Simulation summary

With r²SCAN with HSE06 band edges, we obtain for a nitrogen interstitial defect (N<sub>i</sub>) in orthorhombic ZrO<sub>2</sub> [Pca2<sub>1</sub>] (remark: a lower state may be missing; the host's gap may be too narrow) a transition level above valence band (+3/+1) of 1.43 eV, a transition level below conduction band (+3/+1) of 4.07 eV, a transition level above valence band (+1/0) of 2.08 eV, a transition level below conduction band (+1/0) of 3.42 eV, a transition level above valence band (0/-1) of 2.73 eV and a transition level below conduction band (0/-1) of 2.77 eV.

With G0W0@r²SCAN + r²SCAN relaxation energies, we obtain for silicon-site palladium (Pd<sub>Si</sub>) in quartz (SiO<sub>2</sub>) [P3<sub>2</sub>21] (remark: less sure for a partly filled d or f shell; an unsure finite-size correction; the host's gap may be too narrow; not converged with the cell's size; not checked against measurements) a transition level above valence band (-3/-4) of 8.80 eV.

Calculations on a single K atom adsorbed on a suspended 2H-MoTe<sub>2</sub> monolayer with HSE06 (remark: depends on the cell's size; such values missed their lab check) yield a transition level above valence band (+1/0) of 1.00 eV, a transition level below conduction band (+1/0) of 0.56 eV and a transition level relative to the vacuum level (+1/0) of -4.21 eV.

Calculations on an adatom of H on free-standing monolayer 1T-PtSe2 with rev-vdW-DF2 (remark: such values missed their lab check) yield a transition level above valence band (+1/0) of 0.39 eV, a transition level below conduction band (+1/0) of 0.92 eV, a transition level relative to the vacuum level (+1/0) of -5.47 eV, a transition level above valence band (0/-1) of 1.28 eV, a transition level below conduction band (0/-1) of 0.03 eV and a transition level relative to the vacuum level (0/-1) of -4.58 eV.

Calculations on Ca on C's site in 4H-SiC [P63mc] (on the 2b site with 4 Si neighbours at a mean 1.88 Å) with HSE06 (remark: the host's gap may be too narrow) yield a transition level above valence band (+4/+3) of 0.46 eV, a transition level below conduction band (+4/+3) of 2.68 eV, a transition level above valence band (+3/+2) of 1.01 eV, a transition level below conduction band (+3/+2) of 2.13 eV, a transition level above valence band (0/-1) of 2.59 eV and a transition level below conduction band (0/-1) of 0.55 eV.

With r2SCAN, we obtain for an iron interstitial defect (Fe<sub>i</sub>) in β-Si<sub>3</sub>N<sub>4</sub> [P6<sub>3</sub>/m] (total spin moment of 2 μB in the 0 charge state and 3 μB in the -1 charge state, with a metastable structure in the 0 charge state) (remark: a lower electronic state was found; this method missed its lab check) a transition level above valence band (0/-1) of 2.17 eV and a transition level below conduction band (0/-1) of 2.82 eV.

With HSE06, we obtain for beryllium-site arsenic (As<sub>Be</sub>) in wurtzite BeO (remark: the host's gap may be too narrow) a transition level above valence band (+3/+1) of 2.94 eV, a transition level below conduction band (+3/+1) of 6.62 eV, a transition level above valence band (+1/0) of 5.21 eV, a transition level below conduction band (+1/0) of 4.35 eV, a transition level above valence band (0/-1) of 5.92 eV and a transition level below conduction band (0/-1) of 3.65 eV.

With DD-RSH-CAM, we obtain for a phosphorus interstitial defect (P<sub>i</sub>) in orthorhombic HfZrO<sub>4</sub> [Cmmm] (remark: a lower state may be missing; this method missed its lab check) a transition level above valence band (+3/-1) of 4.73 eV, a transition level below conduction band (+3/-1) of 1.72 eV, a transition level above valence band (-1/-3) of 4.91 eV and a transition level below conduction band (-1/-3) of 1.54 eV.

Calculations on a ruthenium interstitial defect (Ru<sub>i</sub>) in B-Ta<sub>2</sub>O<sub>5</sub> with G0W0@r²SCAN + r²SCAN relaxation energies (remark: a lower state may be missing; less sure for a partly filled d or f shell; a charge may not be stable; the host's gap is unsure; not converged with the cell's size; not checked against measurements) yield a transition level above valence band (+3/+2) of 2.19 eV.

Calculations on free-standing hexagonal BN monolayer with one N atom replaced by I with dielectric-dependent range-separated hybrid r²SCAN (remark: such values missed their lab check) yield a transition level above valence band (+2/+1) of 0.57 eV, a transition level relative to the vacuum level (+2/+1) of -7.27 eV, a transition level above valence band (+1/0) of 1.52 eV, a transition level relative to the vacuum level (+1/0) of -6.33 eV, a transition level above valence band (0/-1) of 6.50 eV and a transition level relative to the vacuum level (0/-1) of -1.35 eV.

With r2SCAN, we obtain for hafnium-site tungsten (W<sub>Hf</sub>) in baddeleyite-type HfO<sub>2</sub> (ground-state configuration in each charge state) (remark: not checked against measurements) a transition level above valence band (+2/+1) of 2.22 eV, a pressure coefficient of the transition level's height above the valence band (+2/+1) of 7 meV/GPa and a pressure coefficient of the transition level's depth below the conduction band (+2/+1) of -1 meV/GPa.

Calculations on N_Se–V_Se complex with both defects in the same Se plane of free-standing monolayer 2H-WSe<sub>2</sub> with r²SCAN+rVV10 (remark: such values missed their lab check) yield a transition level above valence band (+1/0) of -0.24 eV, a transition level below conduction band (+1/0) of 1.94 eV, a transition level relative to the vacuum level (+1/0) of -5.58 eV, a transition level above valence band (0/-1) of 0.62 eV, a transition level below conduction band (0/-1) of 1.08 eV and a transition level relative to the vacuum level (0/-1) of -4.72 eV.

Calculations on Ba on Ga's site in wurtzite GaN [P63mc] with DD-RSH-CAM (remark: this method missed its lab check) yield a transition level above valence band (+1/0) of 0.96 eV, a transition level below conduction band (+1/0) of 2.67 eV, a transition level above valence band (0/-1) of 1.48 eV and a transition level below conduction band (0/-1) of 2.16 eV.

With DD-RSH-CAM, we obtain for Mn on In's site in bixbyite In2O3 [Ia-3] (on the 24d site with 6 O neighbours at a mean 2.19 Å) (remark: a lower state may be missing; less sure for a partly filled d or f shell; the host's gap may be too wide; this method missed its lab check) a transition level above valence band (+1/0) of 1.45 eV and a transition level below conduction band (+1/0) of 2.23 eV.

Calculations on N on O's site in amorphous InGaZnO4 (cooled at 270 K/ps) (at an O site originally bonded to Ga at 1.90 Å, Zn at 1.98 Å, Zn at 2.05 Å, In at 2.19 Å) with HSE06 (remark: a learned potential made the glass; not checked against measurements, and a related check on crystals missed; one site in one model) yield a transition level above valence band (+1/-1) of 1.81 eV.

With rev-vdW-DF2, we obtain for adsorbed Ag atom (Ag_ad) on free-standing monolayer 1T-SnS<sub>2</sub> (remark: depends on the cell's size; a carrier spreads over the cell; such values missed their lab check) a transition level above valence band (+1/0) of 1.03 eV, a transition level below conduction band (+1/0) of 0.46 eV and a transition level relative to the vacuum level (+1/0) of -5.92 eV.